Computed values

[PBE0@PBE] SnPt2S2Te3Se, sheet (remark: doubtful): ionization energy = 6.1 eV
[r²SCAN] SnCdSe2, sheet (remark: doubtful): ionization energy = 5.7 eV
[PBE] SnS2, sheet, +3% biaxial strain in its plane: ionization energy = 7.0 eV
[RPBE] WSSe, nanosheet: ionization energy = 5.2 eV
[PW91] BiGe2SbS5, sheet, +2.25% biaxial strain in its plane (remark: doubtful): ionization energy = 5.6 eV
[RPBE] BP, nanosheet: ionization energy = 5.1 eV
[r²SCAN] GeSnSe4, nanosheet: ionization energy = 6.1 eV
[PBEsol] MoSe2, nanosheet: ionization energy = 5.4 eV
[PBE] BiSbS3, nanosheet, +1.6% biaxial strain in its plane (remark: doubtful): ionization energy = 6.1 eV
[HSE06@PBE] InGaTe2, nanosheet (remark: doubtful): ionization energy = 5.6 eV
[HSE06@PBE] Mg2SnBr6, nanosheet: ionization energy = 6.9 eV
[LDA] GeSb2Se4, nanosheet (remark: doubtful): ionization energy = 4.9 eV
[HSE06@PBE] Bi2OS2, nanosheet: ionization energy = 5.4 eV
[PBE] HfZrS4, nanosheet, +1.5% biaxial strain in its plane: ionization energy = 6.5 eV
[LDA] InBr, sheet: ionization energy = 5.0 eV
[RPBE] MnBi2Te4, nanosheet, +2% biaxial strain in its plane: ionization energy = 4.9 eV
[HSE06@PBE] Sn3Se4S2, sheet, +1% uniaxial strain in its plane, at right angles to a shortest lattice vector: ionization energy = 6.8 eV
[PBE] BN, sheet, +1.2% uniaxial strain along a shortest lattice vector: ionization energy = 5.8 eV
[optB88-vdW] Sb2SeTe2, nanosheet (remark: doubtful): ionization energy = 5.8 eV
[HSE06@PBE] WMoS4, nanosheet, +2% uniaxial strain along a shortest lattice vector, other dimensions held: ionization energy = 6.0 eV
[HSE06+D3(BJ)] Sb2Se2Te, nanosheet, +0.75% biaxial strain in its plane (remark: doubtful: the step to a band edge, which was taken from another method's bands, may not hold here): ionization energy = 5.8 eV
[PW91] LuCl3, nanosheet: ionization energy = 8.1 eV
[LDA] As2Sb2Se3Te3, nanosheet (remark: doubtful): ionization energy = 5.3 eV
[r²SCAN+rVV10] ScTeCl, nanosheet, -2% uniaxial strain along a shortest lattice vector: ionization energy = 7.3 eV
[rSCAN] BiSbTe3, nanosheet (remark: doubtful): ionization energy = 5.4 eV
[LDA] AuHO2, nanosheet, -1.5% uniaxial strain along a shortest lattice vector (remark: doubtful): ionization energy = 6.2 eV
[PBEsol] MgGeBr5Cl, nanosheet: ionization energy = 7.1 eV
[HSE06] GeSe, sheet: ionization energy = 4.6 eV
[r²SCAN] ZrSnS4, nanosheet: ionization energy = 6.8 eV
[r²SCAN] AsSbSeTe2, nanosheet: ionization energy = 5.0 eV
[HSE06@PBE] In2TeSe, nanosheet (remark: doubtful): ionization energy = 5.8 eV
[PBE] GeBiSbTe4, nanosheet: ionization energy = 5.1 eV